According to r²SCAN, Cs3BiF6 [Fm-3m] has a cell volume per atom of 25.7 Å³ per atom.